Simulation summary

According to r²SCAN+rVV10, aniline adsorbed on hydroxylated bixbyite Y2O3(111), with 3.1 bridging OH per nm² (associative (non-dissociative) adsorption at 0.52 nm⁻²) (remark: a bond of the surface opens) has a shortest bond from adsorbate N to surface Y of 2.56 Å, a shortest hydrogen bond (N-H···O, from the adsorbate's H to the acceptor) of 1.75 Å and a largest change in N-H bond length on adsorption of 0.030 Å.